Computed values

compound & space group & system & functional & remark & result \\
\hline
Pca2_1 Hf₀.₅Zr₀.₅O₂(001) ferroelectric capacitor with Ni(001) electrodes under short-circuit boundary conditions & - & ferroelectric: ordered alloy, 4 cation layers, single domain, electrodes: FCC Ni strained to the ferroelectric, interfaces: abrupt, polarization reference: cubic fluorite & r²SCAN+rVV10 & not checked against measurements & lower principal strain of the electrode to fit the film (positive if tensile) -3.2 %; higher principal strain of the electrode to fit the film (positive if tensile) 0.8 % \\
CH₄ on Cu(100)-c(2×2)-Cl (0.5 ML Cl in fourfold hollows) & - & coverage 0.99 × 10¹⁴ cm⁻², molecular state & r²SCAN+rVV10 & - & net Bader charge on the adsorbate 0.00 e; work function change on adsorption -0.02 eV \\
Al2SbAs & P-4m2 & interstitial Mn, an ordered alloy & DD-RSH-CAM & a lower state may be missing; a further charge may be stable; this method missed its lab check & highest stable charge 2 e; lowest stable charge 0.00 e \\
gaseous InH2(iPr) & - & name: dihydrido(isopropyl)indium & binary-encounter-Bethe (BEB) theory on G0W0 levels//ωB97X-D3(BJ) & not checked against measurements & total electron-impact ionization cross section at 70 eV 14.5 Å²; total electron-impact ionization cross section at 100 eV 14.0 Å²; total electron-impact ionization cross section at 200 eV 11.2 Å²; total electron-impact ionization cross section at 500 eV 6.63 Å²; total electron-impact ionization cross section at 1000 eV 4.06 Å² \\
amorphous oxide with a metal composition of In:Ga:Zn = 3:1:1 & - & O atom (bonded to 3 In at 2.03 to 2.11 Å), quenched, defect-free, sample ID 8 & LAK on r²SCAN geometries & such values missed their lab check; a learned potential made the glass & quadrupole coupling C_Q of ¹⁷O 4.73 MHz \\
amorphous In-Ga-Zn oxide (In:Ga:Zn = 2:1:3) & - & O atom (of a hydroxyl; neighbours In at 2.20 Å (which has 5 O), Zn at 2.26 Å (5 O), In at 2.40 Å (6 O); H at 1.005 Å; 1.0 Å from the defect) at interstitial H (charge +1; as a hydroxyl; nearest metals In at 2.5 Å, In at 2.6 Å, Ga at 2.6 Å, Zn at 2.7 Å and In at 2.7 Å), 1 eV broadening, energy scale calibrated to ZnO's measured peak & LAK with a full core hole on r²SCAN geometries & such values missed their lab check; a learned potential made the glass & onset of the O K-edge absorption (where the cross-section reaches 0.25 Mb) 533.01 eV; centroid of the O K-edge absorption (over 528 to 548 eV) 539.09 eV; peak energy of the O K-edge absorption (1st of 2 peaks) 534.4 eV; peak energy of the O K-edge absorption (2nd of 2 peaks) 538.8 eV \\
β-Si₃N₄(0001) (NH₂: 6.0 nm⁻², NH: 6.0 nm⁻²) & - & etch step (*N)SiF3 + PF3(g) → *N(PF2) + SiF4(g) (PF3 breaking the last Si-N back bond; once the site has reacted with 2 HF), cell area 1.50 nm² & rev-vdW-DF2//r²SCAN+rVV10 & not checked against measurements; a better way to the gas may need less & desorption energy of the gaseous product 0.17 eV \\
CoSi2 & Fm-3m & fluorite-type structure, in shear on (111) along [11-2], other stresses relaxed & r²SCAN & - & lowest phonon frequency (over a small supercell's wavevectors without the translations, negative if imaginary, at 17.5% shear strain) 1.63 THz \\